First-principles data

amorphous InGaZnO4 quenched at 3 K/ps, O atom (neighbours Ga at 1.88 Å (which has 4 O), Ga at 2.03 Å (5 O), In at 2.12 Å (5 O); 2.09 Å from the defect) at an O vacancy (charge +2; the missing O was bonded to 1 In, 1 Ga and 2 Zn; nearest metals Ga at 1.9 Å, In at 2.1 Å, Zn at 2.5 Å, Zn at 2.5 Å and In at 3.7 Å) by r²SCAN ΔSCF (remark: not checked against measurements; a learned potential made the glass; without the cell's charged background, about 0.2 eV higher per unit of positive charge) -> core-level O 1s binding-energy shift (relative to its element's mean in the defect-free film) 0.35 eV
bixbyite In2O3 in Ia-3, N on O's site next to a vacancy of In, charge +2, on the In site with 6 O at 2.13 to 2.23 Å, atom: O with 1 N at 1.26 Å and 1 In at 2.39 Å, 1.3 Å from the defect by r²SCAN ΔSCF (remark: such values missed their lab check; less sure, as charge may have moved towards the hole) -> core-level O 1s binding-energy shift (relative to the perfect crystal) 3.89 eV, final-state (screening) part of the O 1s shift (relative to the perfect crystal) 0.32 eV
α-quartz SiO2, F-for-O substitution next to a vacancy on the Si sublattice (FO–VSi), charge +1, atom: O with 2 O at 1.42 to 1.49 Å, part of the defect by PBEsol ΔSCF on r²SCAN geometries (remark: such values missed their lab check; an unsure alignment; less sure, as charge may have moved towards the hole) -> core-level O 1s binding-energy shift (relative to the perfect crystal) 3.18 eV
In-Ga-Zn oxide (amorphous, 4:2:3 metal atomic ratio), O atom (neighbours Ga at 1.82 Å (which has 4 O), Ga at 1.96 Å (5 O), In at 2.09 Å (5 O)), defect-free, quenched sample 5 by LAK ΔSCF on r²SCAN geometries (remark: not checked against measurements; a learned potential made the glass) -> core-level O 1s binding-energy shift (relative to its element's mean in the defect-free film) 0.23 eV
In-Ga-Zn oxide (amorphous, 1:1:2 metal atomic ratio), O atom (neighbours Zn at 1.94 Å (which has 4 O), Zn at 1.94 Å (4 O), Zn at 2.00 Å (4 O), In at 2.25 Å (5 O)), defect-free, quenched sample 1 by HSE06 ΔSCF on r²SCAN geometries (remark: not checked against measurements; a learned potential made the glass) -> core-level O 1s binding-energy shift (relative to its element's mean in the defect-free film) -0.31 eV
monoclinic HfO2(-111) hydroxylated to 2.3 bridged and 2.3 terminal OH groups/nm², O atom (in H2HfO2; bonded to H and Hf, and to Hf of the surface) of the adsorbed product of the step O-H* + O-Hf(OH)3* → (O)2Hf(OH)2* + H2O (earlier: HfCl4 binds at O-H and loses Cl as HCl, then H2O replaces the grafted group's Cl with OH, releasing HCl (three times)), coverage 0.76 per nm² by PBEsol ΔSCF on r²SCAN+rVV10 geometries (remark: not checked against measurements; the product may have lower forms) -> core-level O 1s binding-energy shift (relative to O bonded to 2 H in gaseous H2O) -2.57 eV
amorphous indium-gallium oxide (1:5 In:Ga), O atom (neighbours Ga at 1.82 Å (which has 4 O), Ga at 1.93 Å (6 O), Ga at 1.98 Å (4 O); 2.76 Å from the defect) at interstitial H (charge -1; as H on metal; nearest metals Ga at 1.7 Å, In at 2.0 Å, Ga at 3.1 Å, Ga at 3.2 Å and Ga at 3.2 Å) by HSE06 ΔSCF on r²SCAN geometries (remark: not checked against measurements; a learned potential made the glass; usually not the lowest form at this charge; includes a lasting rearrangement of the glass; without the cell's charged background, about 0.2 eV higher per unit of positive charge) -> core-level O 1s binding-energy shift (relative to its element's mean in the defect-free film) -0.80 eV
In-Ga-Zn oxide (amorphous, 1:3:6 metal atomic ratio), O atom (neighbours Zn at 1.85 Å (which has 3 O), Zn at 1.90 Å (4 O), Zn at 1.94 Å (4 O); 2.81 Å from the defect) at an O vacancy (charge 0; the missing O was bonded to 1 In, 1 Ga and 1 Zn; nearest metals Ga at 1.7 Å, In at 1.8 Å, Zn at 2.5 Å, Zn at 3.3 Å and Zn at 3.5 Å) by r²SCAN ΔSCF (remark: not checked against measurements; a learned potential made the glass) -> core-level O 1s binding-energy shift (relative to its element's mean in the defect-free film) -0.30 eV
monoclinic HfZrO4 in No. 7, Ge-for-Hf substitution (GeHf), polar orthorhombic phase, Hf and Zr in alternate (001) planes, charge -2, atom: O with 1 Ge at 1.96 Å, 1 Hf at 2.08 Å and 1 Zr at 2.11 Å, 2.0 Å from the defect by HSE06 ΔSCF on r²SCAN geometries (remark: such values missed their lab check) -> core-level O 1s binding-energy shift (relative to the same site in the perfect crystal) -0.50 eV, core-level O 1s binding-energy shift (relative to the mean over O's sites in the perfect crystal) -0.74 eV
amorphous SiO2 on amorphous InGaZnO4, O atom (bonded to 1 Si at 1.67 Å, 1 Ga at 2.04 Å and 1 In at 2.19 Å; 0.8 Å into the amorphous InGaZnO4 from the interface) in a stack by HSE06 ΔSCF (remark: atoms' shifts narrowly missed their lab check; one small model of the interface) -> core-level O 1s binding-energy shift (relative to the mean line inside the amorphous InGaZnO4) 0.61 eV
clean C54-TiSi2(001), O atom (bonded to H and O) of intact adsorbed H2O2, coverage 0.64 per nm² by RPBE ΔSCF on r²SCAN+rVV10 geometries (remark: not checked against measurements; the thin slab distorts; the surface is metastable, as it has a lower form; at best metastable, as a reacted form is lower) -> core-level O 1s binding-energy shift (relative to O bonded to H and O in gaseous H2O2, after adding the adsorbate-free surface's work function) -5.87 eV
amorphous indium-zinc oxide (1:5 In:Zn), O atom (neighbours Zn at 1.95 Å (which has 4 O), Zn at 1.96 Å (4 O), Zn at 2.06 Å (4 O), Zn at 2.10 Å (4 O)), defect-free, quenched sample 2 by r²SCAN ΔSCF (remark: not checked against measurements; a learned potential made the glass) -> core-level O 1s binding-energy shift (relative to its element's mean in the defect-free film) 0.34 eV
In-Ga-Zn oxide (amorphous, 2:1:2 metal atomic ratio), O atom (neighbours Ga at 1.88 Å (which has 4 O), Zn at 2.07 Å (4 O), In at 2.25 Å (6 O), In at 2.37 Å (5 O); 2.31 Å from the defect) at an O vacancy (charge +2; the missing O was bonded to 2 In and 1 Zn; nearest metals In at 2.1 Å, In at 2.4 Å, Zn at 2.7 Å, Ga at 3.1 Å and Zn at 3.4 Å) by LAK ΔSCF on r²SCAN geometries (remark: not checked against measurements; a learned potential made the glass; without the cell's charged background, about 0.2 eV higher per unit of positive charge) -> core-level O 1s binding-energy shift (relative to its element's mean in the defect-free film) 0.58 eV
nitrided Si(110)/SiO2 stack, O atom (bonded to 2 Si at 1.62 Å with an angle of 163°; 3.1 Å from the defect's centre; 0.7 Å into the amorphous SiO2 from the interface) at a Si dangling bond (backed by three Si, a centre of the Pb family) (charge +1; 1.1 Å into the Si from the interface) in a stack by HSE06 ΔSCF (remark: atoms' shifts narrowly missed their lab check; one small model of the interface) -> core-level O 1s binding-energy shift (relative to the mean line inside the amorphous SiO2 without the defect) -0.41 eV
hydroxylated wurtzite ZnO(0001) (5.6 bridging OH/nm²), O atom (bonded to C, and to Zn of the surface) of intact adsorbed acetic acid, coverage 0.92 per nm² by PBEsol ΔSCF on r²SCAN+rVV10 geometries (remark: not checked against measurements; the slab has an unscreened polarization field; at best metastable, as a reacted form is lower; a bond of the surface opens) -> core-level O 1s binding-energy shift (relative to O bonded to C in gaseous AcOH) -4.33 eV
amorphous In-Ga-Zn oxide (In:Ga:Zn = 1:3:2), O atom (of a hydroxyl; neighbours Ga at 1.97 Å (which has 4 O), Zn at 2.00 Å (4 O), Zn at 2.08 Å (4 O); H at 1.013 Å; 1.01 Å from the defect) at interstitial H (charge +1; as a hydroxyl; nearest metals Ga at 2.5 Å, Zn at 2.6 Å, Zn at 2.6 Å, Zn at 2.7 Å and Zn at 2.7 Å) by LAK ΔSCF on r²SCAN geometries (remark: a learned potential made the glass; without the cell's charged background, about 0.2 eV higher per unit of positive charge) -> core-level O 1s binding-energy shift (relative to its element's mean in the defect-free film) 1.74 eV
a-Ga2O3, O atom (neighbours Ga at 1.85 Å (which has 5 O), Ga at 1.87 Å (4 O), Ga at 1.92 Å (5 O)), defect-free, quenched sample 3 by r²SCAN ΔSCF (remark: not checked against measurements; a learned potential made the glass) -> core-level O 1s binding-energy shift (relative to its element's mean in the defect-free film) -0.22 eV
rhombohedral LaAlO3 in No. 167, Sn-for-Al substitution (SnAl), charge +1, atom: O with 1 Al at 1.87 Å, 1 Sn at 2.00 Å and 4 La at 2.51 to 3.02 Å, 2.0 Å from the defect by r²SCAN ΔSCF (remark: such values missed their lab check) -> core-level O 1s binding-energy shift (relative to the perfect crystal) 0.56 eV, initial-state part of the O 1s shift (relative to the perfect crystal) 0.64 eV, final-state (screening) part of the O 1s shift (relative to the perfect crystal) -0.08 eV
In-Ga-Zn oxide (amorphous, 1:4:1 metal atomic ratio), O atom (neighbours Ga at 1.83 Å (which has 4 O), Ga at 1.86 Å (3 O), In at 2.21 Å (6 O); 2.3 Å from the defect) at an O vacancy (charge 0; the missing O was bonded to 3 Ga; nearest metals Ga at 1.6 Å, Ga at 1.7 Å, Ga at 2.4 Å, Ga at 2.8 Å and Ga at 3.2 Å) by LAK ΔSCF on r²SCAN geometries (remark: not checked against measurements; a learned potential made the glass) -> core-level O 1s binding-energy shift (relative to its element's mean in the defect-free film) -0.01 eV
clean AlN(10-10) slab, O atom (bonded to H and C; donating an H bond to N) of intact adsorbed HCOOH, coverage 1.08 per nm² by PBEsol ΔSCF on r²SCAN+rVV10 geometries (remark: not checked against measurements; at best metastable, as a reacted form is lower) -> core-level O 1s binding-energy shift (relative to O bonded to H and C in gaseous HCOOH) -3.93 eV
dimerized Si(100) (2×1) with a monolayer of H, one on each dimer atom, O atom (in C3H7O; bonded to C, and to Si of the surface) of reacted acetone (turned into C3H7O (with H from the slab, on Si)), coverage 0.85 per nm² by r²SCAN ΔSCF on r²SCAN+rVV10 geometries (remark: not checked against measurements; other products may be lower) -> core-level O 1s binding-energy shift (relative to O bonded to C in gaseous acetone) -1.70 eV, initial-state part of the O 1s shift (relative to O bonded to C in gaseous acetone) 0.63 eV, final-state (screening) part of the O 1s shift (relative to O bonded to C in gaseous acetone) -2.33 eV
(010)-oriented monoclinic HfO2 between two (001)-oriented TiN electrodes with O added at an areal density of 3.7 nm⁻², O atom (bonded to 1 Al at 1.87 Å, 2 Hf at 2.08 to 2.56 Å and 1 Ti at 2.08 Å; bonded to the added Al; 2.0 Å into the monoclinic HfO2(010) from the electrode's outer plane) at Al on N's site (2.4 Å into the monoclinic HfO2(010) from the electrode's outer plane) in a stack by PBEsol ΔSCF on r²SCAN geometries (remark: atoms' shifts narrowly missed their lab check; one small model of the interface; includes a wider rearrangement of the stack; atoms move off their sites) -> core-level O 1s binding-energy shift (relative to the same atom without the defect) 0.80 eV, initial-state part of the O 1s shift (relative to the same atom without the defect) 0.68 eV, final-state (screening) part of the O 1s shift (relative to the same atom without the defect) 0.12 eV
amorphous In-Ga-Zn oxide (In:Ga:Zn = 2:1:1), O atom (neighbours Zn at 1.96 Å (which has 4 O), In at 2.10 Å (6 O), In at 2.12 Å (5 O), In at 2.30 Å (6 O)), defect-free, quenched sample 4 by HSE06 ΔSCF on r²SCAN geometries (remark: not checked against measurements; a learned potential made the glass) -> core-level O 1s binding-energy shift (relative to its element's mean in the defect-free film) -0.27 eV
In-Ga-Zn oxide (amorphous, 1:2:1 metal atomic ratio), O atom (of a hydroxyl; neighbours Ga at 2.15 Å (which has 5 O), In at 2.19 Å (6 O), In at 2.27 Å (3 O); H at 0.969 Å; 0.97 Å from the defect) at interstitial H (charge -1; as a hydroxyl; nearest metals In at 2.6 Å, Ga at 2.6 Å, In at 2.6 Å, Ga at 2.9 Å and Ga at 3.3 Å) by r²SCAN ΔSCF (remark: a learned potential made the glass; metals trap two of the electrons, and in HSE06 such forms are almost never as stable as charge +1; includes a lasting rearrangement of the glass; without the cell's charged background, about 0.2 eV higher per unit of positive charge) -> core-level O 1s binding-energy shift (relative to its element's mean in the defect-free film) 1.45 eV